Compound; Symmetry; System; Method; Remark; Result; measured
rutile TiO₂; P4₂/mnm; -; DFT-LDA; -; "unit-cell parameter a 4.553 Å; lattice parameter c 2.921 Å; mass per unit volume 4.380 g cm⁻³; mean NN distance 1.930 Å; shortest interatomic distance 1.930 Å"; a = 4.587, c = 2.954 Å (rutile, low temperature), density 4.2 g/cm³ (rutile, specific gravity)
Sn₄As₃; R3̄m; (101̄1)-oriented surface, d_slab = 7.0 Å; DFT (PBE); -; work function 4.26 eV; -
CSi₇; R3m; (112̄0)-oriented surface, d_slab = 9.1 Å; DFT-LDA; doubtful: it includes the strain energy of another functional's geometry; surface energy 1.25 J/m^2; -
MoSSe; -; As substituting for S in a sheet, 25% As; revTPSS; doubtful; work function 5.25 eV; -
Rh; -; (311)-oriented film, t ≈ 11 Å, outermost Rh atoms replaced with Co; DFT (PBEsol); -; "spin polarisation in the vicinity of the Fermi level -17.02 %; maximum local spin moment 1.912 Bohr magnetons"; -
NbWS2Se2; Cm; -; PET-OMAD-S (machine-learned potential); doubtful: it includes the strain energy of another functional's geometry; E_f -0.89 eV per atom; -
Si₆Ge₅Sn; P3m1; neutral tin interstitial (Snᵢ), calculated in a cell of 36 atoms; DFT (PBE); -; calculated energy of the lowest unoccupied state relative to the highest occupied state 0.000 eV; -
Al2GaB3N3P3; P31m; (10-10) surface, 9.6 Å film; PW91; -; electron affinity (EA) 3.56 eV; -
NaLiNb₂Br₁₂; Pc; -; HSEsol; -; "calculated largest energy gap near the Fermi level 2.323 eV; calculated energy of the lowest unoccupied state relative to the highest occupied state 2.323 eV"; -
Ti2NbC3; Immm; -; DFT (PBEsol); -; mean bond length at the Nb site for 6-fold coordination 2.189 Å; -
Bi3SbTe6; Cm; sheet, 1 layer; MACE-MPA-0+D3(BJ) (machine-learned potential); -; cleavage energy 0.49 J/m^2; -
1T-PtSe2; P-3m1; sheet, 4 layers; PBE+D3(BJ); -; cleavage energy 0.72 J/m^2; -
Heusler NbRu₂Al; -; substitutional tantalum on the niobium site (Ta_Nb), substituted fraction x = 1/8; DFT (r2SCAN); -; D(E) averaged from about 0.4 eV below to about 0.4 eV above E_F 0.066 states/eV per atom; -
CdInAlO₄; Imma; substitutional copper on the cadmium site (Cu_Cd), substituted fraction x = 1/4; DFT (PBE); -; "net μ_spin per cell 0.999 Bohr magnetons; maximum local spin moment 0.582 Bohr magnetons"; -
NbMnP; Pnma; (010) surface, 5.4 Å film; DFT (PBE); -; net spin moment 0.82 Bohr magnetons per atom; -
Fe₃Co₂; R3̄m; (0001)-oriented surface, d_slab = 12.3 Å; DFT (PBE); -; "D(E) averaged from about 0.2 eV below to about 0.2 eV above E_F 0.807 states/eV per atom; spin polarisation in the vicinity of the Fermi level -60.09 %; maximum local spin moment 2.659 Bohr magnetons"; -
orthorhombic NiGe; Pnma; (100) surface, 7.9 Å film; DFT (PBE); -; D(E) averaged from about 0.2 eV below to about 0.2 eV above E_F 0.534 states/eV per atom; -
Ag₂LiCl₂Br; P3m1; (112̄0)-oriented surface, d_slab = 5.8 Å; DFT (PBEsol); -; "mean NN distance 2.457 Å; film thickness measured between the outermost atomic centers 5.567 Å; shortest interatomic distance 2.331 Å"; -
TaWS4; Cm; sheet, 4 layers; PBE+D3(BJ); -; calculated E_gap 0.00 eV; -
WMoSeTe₃; P3m1; neutral oxygen in an interstitial position (Oᵢ), 24 atoms per supercell, pure elements as reference; DFT-LDA; doubtful: it includes the strain energy of another functional's geometry; defect formation enthalpy ΔH_f -1.21 eV; -
Cd₄TeSe₂S; P4̄2m; -; RPBE; -; calculated E_gap 0.73 eV; -
face-centered cubic Li; -; (001)-oriented surface, d_slab = 12.9 Å; DFT (PBEsol); -; work function 3.22 eV; Li (bcc, Im-3m): work function 2.93 eV (298 K)
Si₂GeN₄; P2₁/m; substitutional carbon on the nitrogen site (C_N) (site 4 of 4), substituted fraction x = 1/16; DFT (PBE); doubtful; energy of substitution 3.31 eV; -
K₂HCl; R3̄m; (112̄0)-oriented surface, d_slab = 8.6 Å; vdW-DF2; doubtful: it includes the strain energy of another functional's geometry; surface energy 0.36 J/m^2; -